Simulation summary

With rev-vdW-DF2, we obtain for O3* on Cl-precovered Ir(111), 7.8 Cl nm⁻² (1.03 nm² surface supercell) (remark: an adsorbed state may be short-lived; only a state on top of the layer, and a chemisorbed one may have been missed; it may split as it lands; the search may have missed a lower arrangement of the layer) a net adsorbate charge (Bader partitioning of the electron density) of -0.14 e, a change in surface work function after adsorption of 0.14 eV and an upper end of the adsorbate's harmonic vibrational spectrum of 1097 cm^-1.

With rev-vdW-DF2, we obtain for MoO2(acac)2 adsorbed on Mo(110) precovered with 14.3 Al per nm² (1.75 nm² cell, acac: acetylacetonate) a net adsorbate charge (Bader partitioning of the electron density) of -5.20 e, a change in surface work function after adsorption of -0.93 eV and an upper end of the adsorbate's harmonic vibrational spectrum of 3118 cm^-1.

With rev-vdW-DF2, we obtain for NO adsorbed on CO-precovered Ru(0001) with 9.8 CO per nm² (1.02 nm² surface supercell) a net adsorbate charge (Bader partitioning of the electron density) of -0.55 e, a change in surface work function after adsorption of -0.01 eV and an upper end of the adsorbate's harmonic vibrational spectrum of 1463 cm^-1.

Calculations on SiF3_ads on rhodium (100) with rev-vdW-DF2 yield a net adsorbate charge (Bader partitioning of the electron density) of 0.11 e, an adsorbate-induced work function change, one adsorbate per 1.16 nm² of 0.57 eV and an upper end of the adsorbate's harmonic vibrational spectrum of 859 cm^-1.